Calculated properties

1. tetragonal Cd2SiAs2Br2 (P-4m2): r2SCAN+rVV10 magnetization M 0.00 μB/atom
2. tetragonal Ta28HgTe4Se4 (P-42m): r2SCAN+rVV10 formation energy -0.24 eV/atom